DFT results

r²SCAN gives intermetallic TiVMn2 (space group P4/mmm, no. 123) a states at the Fermi level per eV per atom of its element (Ti 3d) of 0.69, a states at the Fermi level per eV per atom of its element (V 3d) of 0.31 and a states at the Fermi level per eV per atom of its element (Mn 3d) of 0.59.